{"formula": "monoclinic VAlGaInAs4", "sg": "Pm", "xc": "PBEsol+DMFT", "largest lasting moment of a d shell in the paramagnet [μB]": 2.213, "largest instantaneous moment of a d shell [μB]": 2.579}
{"formula": "CrB3", "sg": "R-3m", "xc": "PBEsol+DMFT", "largest lasting moment of a d shell in the paramagnet [μB]": 0.057, "largest instantaneous moment of a d shell [μB]": 1.847, "mass enhancement of the quasiparticles": 1.162}
{"formula": "Fe3CoSn8", "sg": "P422", "xc": "PBEsol+DMFT", "largest lasting moment of a d shell in the paramagnet [μB]": 1.597, "largest instantaneous moment of a d shell [μB]": 2.202, "mass enhancement of the quasiparticles": 3.469}
{"formula": "tetragonal FeTa5", "sg": "P4/mmm", "xc": "PBEsol+DMFT", "largest lasting moment of a d shell in the paramagnet [μB]": 0.463, "largest instantaneous moment of a d shell [μB]": 1.827, "mass enhancement of the quasiparticles": 1.196}
{"formula": "tetragonal RuNiSrGe2", "sg": "I-4m2", "xc": "PBEsol+DMFT", "largest lasting moment of a d shell in the paramagnet [μB]": 0.052, "largest instantaneous moment of a d shell [μB]": 1.444, "mass enhancement of the quasiparticles": 1.124}
{"formula": "PdCuPO", "sg": "P4/nmm", "xc": "PBEsol+DMFT", "largest lasting moment of a d shell in the paramagnet [μB]": 0.383, "largest instantaneous moment of a d shell [μB]": 0.863, "mass enhancement of the quasiparticles": 1.819}
{"formula": "B2 FeCo", "case": "biaxially strained by -1.2% in the (110) plane", "xc": "PBEsol+DMFT", "largest lasting moment of a d shell in the paramagnet [μB]": 2.348, "largest instantaneous moment of a d shell [μB]": 2.639}
{"formula": "Fe6MnPdB4", "sg": "Amm2", "xc": "PBEsol+DMFT", "largest lasting moment of a d shell in the paramagnet [μB]": 1.457, "largest instantaneous moment of a d shell [μB]": 2.265, "mass enhancement of the quasiparticles": 2.767}